* Ra2BiTaO6 in R-3: HSE cell volume per atom 16.2 Å³ per atom